Computed values

According to DFT (r2SCAN), BaHo2NiO5 [No. 127] has a B0 of 162 GPa.
According to r²SCAN+rVV10, NbPSe [Immm] has a B0 of 139 GPa.
According to DFT (r2SCAN), TcO2 (technetium dioxide) [No. 136] has a B0 of 249 GPa.
At the DFT (r2SCAN) level, RuSi37 [No. 146] shows a B0 of 98 GPa.
According to r²SCAN+rVV10, BPS4 (boron thiophosphate) [No. 82] has a B0 of 46 GPa.
At the DFT (r2SCAN) level, ZnAl2Rh2O7 [No. 160] shows a B0 of 225 GPa.
At the DFT (r2SCAN) level, ZrGaSb [No. 139] shows a B0 of 91 GPa.
According to DFT (r2SCAN), MoB2P4 [No. 160] has a B0 of 162 GPa.